First-principles data

r2SCAN+rVV10 predicts that a freestanding (100)-oriented tetragonal ZrO$_2$ (P42/nmc) thin film with a thickness of 8 cation layers (indexed with a = 3.6 Å, b = 3.6 Å, c = 5.2 Å, clean slab biaxially strained by +1.5%) (remark: not checked against measurements; it may have no barrier to the lower form; only metastable) has an in-plane polar displacement of cations relative to anions at the film centre (magnitude) of 0.026 Å and a magnitude of the cation off-centring relative to the anions, perpendicular to the surface, at the centre of the film of 0.000 Å.

r2SCAN+rVV10 predicts that an M-phase (P21/c) Hf$_{0.5}$Zr$_{0.5}$O$_2$ (-101) film with 8 layers of metal ions and vacuum on both sides (layered order with Hf and Zr each on every other plane, no surface passivation) (remark: not checked against measurements) has an in-plane polar displacement of cations relative to anions at the film centre (magnitude) of 0.043 Å and a magnitude of the cation off-centring relative to the anions, perpendicular to the surface, at the centre of the film of 0.000 Å.